First-principles data

According to HSE06 on r²SCAN+rVV10 geometries, non-polar orthorhombic (Pbcn) HfO2 with Ti on 37.5% of the cation sites (stress-free, one quasi-random Hf20Ti12O64 cell) (remark: not checked against measurements) has a calculated band gap (counting any defect levels) of 4.64 eV.
At the DFT (LDA) level, Pca2₁ ZrO2 with 3.12% Ca on cation sites, compensated by vacancies on 1.56% of O sites ((001) layer biaxially strained by +3%, one Zr31CaO63 quasirandom cell, no configurational averaging) (remark: not checked against measurements) shows a calculated band gap (counting any defect levels) of 3.37 eV.
At the DD-PBE0 on r²SCAN+rVV10 geometries level, Al-substituted rutile TiO2 (8-f.u. supercell, 2 Al_Ti, 1 oxygen vacancy) (most stable configuration found, (100)-oriented film, +2% in-plane biaxial strain, P1 symmetry) (remark: not checked against measurements) shows a calculated band gap of 3.82 eV.
According to HSE06 on r²SCAN+rVV10 geometries, Er-substituted Pbca ZrO2 (antipolar orthorhombic), Er/(all cations) = 18.8%, compensating O vacancy site fraction = 4.69% (fully relaxed Zr26Er6O61 supercell, one special quasi-random structure) (remark: not checked against measurements; the antipolar phase is strongly distorted; a more distorted form of the stress-free antipolar phase is lower; 4f levels left out) has a calculated band gap (counting any defect levels) of 5.02 eV.
At the HSE06 on r²SCAN+rVV10 geometries level, P21/c HfO2 with 3.12% of the cations replaced by Y and 3.12% by Nb (fully relaxed Hf30YNbO64 supercell, one special quasi-random structure) (remark: not checked against measurements) shows a calculated band gap (counting any defect levels) of 4.53 eV.
At the HSE06 on r²SCAN+rVV10 geometries level, Pca2₁ ZrO2 with 6.25% Y on cation sites, compensated by vacancies on 1.56% of O sites ((111) layer under equibiaxial strain of -2%, one Zr30Y2O63 special quasi-random cell, domain-wall-free switching through Pbcm with oxygen displaced across the cation layers) shows a calculated band gap (at the transition state) of 4.62 eV.
At the r²SCAN+rVV10 level, Ruddlesden-Popper-type Sr2TiO4 with barium substituting for 4 of the strontium atoms in 4 formula units (most stable configuration found, cell and ions fully relaxed, P4/nmm symmetry) (remark: not checked against measurements) shows a calculated band gap of 2.38 eV.
At the HSE06 on r²SCAN+rVV10 geometries level, antipolar orthorhombic (Pbca) HfO2 with Zr on 75% of the cation sites, with the dopants filling adjacent cation planes in turn, normal to the polar phase's a axis (fully relaxed Zr24Hf8O64 supercell) shows a calculated band gap (counting any defect levels) of 5.55 eV.
At the DFT (LDA) level, Ge-doped antipolar orthorhombic Pbca Hf0.5Zr0.5O2 with 3.12% of the cation sites occupied by Ge (fully relaxed Zr16Hf15GeO64 supercell, one special quasi-random structure) (remark: not checked against measurements) shows a calculated band gap (counting any defect levels) of 3.44 eV.
According to hybrid DFT (HSE06), tetragonal (P42/nmc) ZrO2 with Lu on 12.5% of the cation sites and compensating vacancies on 3.12% of the O sites (stress-free, one quasi-random Zr28Lu4O62 cell) (remark: not checked against measurements) has a calculated band gap (counting any defect levels) of 5.57 eV.
At the hybrid DFT (HSE06) level, wurtzite Al0.75Sc0.25N with C on 2.08% of the anion sites and O on 2.08% of the anion sites (stress-free, one quasi-random Al36Sc12CN46O cell) (remark: this method missed its lab check) shows a calculated band gap (counting any defect levels) of 3.90 eV.
According to DFT (r2SCAN), wurtzite AlN alloyed with Sc at 50% of cation sites, with Sc filling contiguous (0001) planes in turn (fully relaxed Al24Sc24N48 supercell) (remark: the same calculation in HSE06 missed its lab check) has a calculated band gap (counting any defect levels) of 3.51 eV.